Computed values

HSE06 hybrid DFT run on missing C atom near the SiO2/4H-SiC(1-100) interface, interface 2, 2.1 Å deep in SiC (4H polytype), site with Si coordination number 4 (remark: one site in one model; this method missed its lab check) finished: vertical level above valence band of 4H-SiC (charge 0 to -1) = 3.25 eV, relaxation energy after the vertical transition (charge 0 to -1) = 0.62 eV, vertical level above valence band of 4H-SiC (charge -1 to 0) = 2.03 eV, relaxation energy after the vertical transition (charge -1 to 0) = 0.60 eV, mass-weighted displacement ΔQ between the charge states (0/-1) = 2.9 amu^½ Å